First-principles data

compound, symmetry, expt., functional, ε_s
scheelite-type NaIO4, I41/a, "static permittivity 6.3 (scheelite structure, polycrystal, 298 K)", r2SCAN+D3, 8
aragonite calcium carbonate, -, "static permittivity 8.67 (aragonite, at 1 MHz)", HSE06+D3, 9